Computed values

With PET-OMAD-S (machine-learned potential), we obtain for CaCrO4 (Imma) a bulk modulus B0 of 39 GPa. As measured, CaCrO4 (I41/amd) has a bulk modulus of 103.7 GPa.
Calculations on Hf₂Zr₂S₇Se (P3m1) (-1% [0001] uniaxial strain) with r2SCAN meta-GGA yield a calculated direct gap Eg,dir of 1.351 eV.
With N12, we obtain for RbIrSbO₆ (P312) (shear strain of +5.4% between the [112̄0] and [0001] directions) a calculated band gap of 0.00 eV.
Calculations on Ca₄PbSeI₂ (P2/m) with r2SCAN meta-GGA yield a ⟨dNN⟩ (Ca site, 6-fold coordination) of 3.241 angstrom.
Calculations on BaVAsO₆ (P312) with LC-ωPBE yield a calculated band gap of 8.33 eV.
With MACE-MPA-0 (machine-learned potential), we obtain for Ba3ZnP2O (P4/mmm) an atomic volume of 31.1 Å^3/atom.
Calculations on Zn₂SeTe (P4̄m2) with DFT (PBEsol) (remark: doubtful) yield a relative permittivity εr (electronic contribution, averaged over directions) of 8.500 and a n_avg (long-wavelength limit, mean over directions) of 2.916.
Calculations on Sr₃WO₆ (tristrontium tungstate) (C2/m) with LAK yield a calculated band gap of 3.54 eV.